- LaNiCuSi2 in P4/nmm, (100) surface, 8.2 Å film: r²SCAN+rVV10 surface formation energy 1.74 J/m2
- La₆In₂N in Fm3̄m, No. 225, (1 1 1) face, 5.8-Å-thick slab: HISS (remark: doubtful: it includes the strain energy of another functional's geometry) surface formation energy 0.80 J/m2
- PdAg₅ in Cmmm, No. 65, (1 0 0) face, 8.1-Å-thick slab: GGA-PBEsol surface formation energy 1.23 J/m2
- Ti5Co in P63/mmc, (10-10) surface, 14.1 Å film: WC (remark: doubtful: it includes the strain energy of another functional's geometry) surface formation energy 2.07 J/m2
- CaAgGa₄ in C2/m, No. 12, (1 1 0) face, 15.3-Å-thick slab: PET-OMAD-S (machine-learned potential) surface formation energy 0.71 J/m2
- CaMgZn₂Al in I4̄m2, No. 119, (1 0 0) face, 6.3-Å-thick slab: HSE (remark: doubtful: it includes the strain energy of another functional's geometry) surface formation energy 0.95 J/m2
- Au3Ag8 in C2/m, (100) surface, 4.4 Å film: HSE (remark: doubtful: it includes the strain energy of another functional's geometry) surface formation energy 0.95 J/m2
- CaCo2Si2N in I4/mmm, (100) surface, 7.4 Å film: HSE (remark: doubtful: it includes the strain energy of another functional's geometry) surface formation energy 1.85 J/m2
- BaOsF₆ in R3̄, No. 148, (112̄0) face, 11.2-Å-thick slab: r²SCAN surface formation energy 0.26 J/m2
- K₄InBr₅ in I4/m, No. 87, (0 0 1) face, 9.8-Å-thick slab: HISS (remark: doubtful: it includes the strain energy of another functional's geometry) surface formation energy 0.10 J/m2
- Cd2HgS3 in Cmc21, (010) surface, 7.2 Å film: GGA-PBEsol surface formation energy 0.31 J/m2
- MgY₄Zn₂Al in R3̄m, No. 166, (101̄0) face, 7.3-Å-thick slab: HSEsol (remark: doubtful: it includes the strain energy of another functional's geometry) surface formation energy 1.31 J/m2
- Ti₂Co₂Al in P4/mbm, No. 127, (1 0 0) face, 6.8-Å-thick slab: EAM (force field) surface formation energy 1.44 J/m2
- PdNi3 in P4/mmm, (110) surface, 5.5 Å film: GGA-PBEsol surface formation energy 2.26 J/m2
- RbMgCrF6 in P312, (11-20) surface, 10.5 Å film: GGA-PBEsol surface formation energy 0.64 J/m2
- YRu₄Sn₆ in I4̄2m, No. 121, (0 0 1) face, 9.8-Å-thick slab: HSE (remark: doubtful: it includes the strain energy of another functional's geometry) surface formation energy 1.62 J/m2
- CuSnBiTe₃ in P2₁/m, No. 11, (0 1 0) face, 8.5-Å-thick slab: GGA-PBEsol surface formation energy 0.29 J/m2
- CaBi in P6₃/mmc, No. 194, (101̄0) face, 12.6-Å-thick slab: GGA-PBEsol surface formation energy 0.55 J/m2
- BaAg₄As₂ in P4₂/mnm, No. 136, (0 0 1) face, 10.7-Å-thick slab: vdW-DF2 (remark: doubtful: it includes the strain energy of another functional's geometry) surface formation energy 0.65 J/m2
- La₅PtZn₄ in P4/mmm, No. 123, (1 1 0) face, 7.8-Å-thick slab: r²SCAN+SOC (remark: doubtful: it includes the strain energy of another functional's geometry) surface formation energy 0.85 J/m2
- Mn₃Co₅Ni₂ in P4/mmm, No. 123, (1 1 0) face, 6.9-Å-thick slab: HSE (remark: not the ground state; doubtful: it includes the strain energy of another functional's geometry) surface formation energy 0.46 J/m2
- CaIr₂Zn₄ in I4/mmm, No. 139, (1 0 1) face, 8.2-Å-thick slab: GGA-PBEsol surface formation energy 1.60 J/m2
- Ti₃InAl₂ in P4/mmm, No. 123, (1 1 0) face, 4.0-Å-thick slab: PET-OMat-S (machine-learned potential) surface formation energy 1.39 J/m2
- CdAlSbSe in R3m, No. 160, (112̄0) face, 19.5-Å-thick slab: HSE surface formation energy 0.44 J/m2